{"formula": "amorphous InGaZnO4 (cooled at 3 K/ps)", "case": "Zn atom (bonded to 4 O at 1.91 to 2.01 Å) (the higher in coupling of 2 such), defect-free, quenched sample 8", "xc": "LAK on r2SCAN geometries", "remark": "such values missed their lab check; a learned potential made the glass", "C_Q(⁶⁷Zn) [MHz]": 17.2}